First-principles data

free-standing (011) slab of polar orthorhombic (Pca21) ZrO2 with 8 cation layers, polar axis c, with 1 × (Cl⁻ added on the positive face and H⁺ added on the negative face) per 38 Å² cell
functional: PBEsol on r2SCAN+rVV10 geometries
remark: not checked against measurements; sensitive to the arrangement of H
E_vac(P+ face) − E_vac(P− face): 2.45 eV

free-standing (001) slab of polar orthorhombic (Pca21) HfO2 with 3 cation layers, polar axis c, with 2 H2O taken up on each face and 1 × (H⁺ taken off on the positive face and H⁺ added on the negative face) per 26 Å² cell
functional: r2SCAN+rVV10
remark: not checked against measurements; sensitive to the arrangement of H
E_vac(P+ face) − E_vac(P− face): 0.48 eV
ionisation energy change ΔIE from the bare film (bulk band-edge reference, two-face average): -1.78 eV

free-standing (111) slab of polar orthorhombic (Pca21) Hf0.5Zr0.5O2 with 3 cation layers, polar axis c, Hf and Zr in alternate planes, with 4 H2O taken up on each face per 45 Å² cell
functional: LDA on r2SCAN+rVV10 geometries
remark: not checked against measurements; some molecules are loosely bound and turn easily; sensitive to the arrangement of H
E_vac(P+ face) − E_vac(P− face): -2.29 eV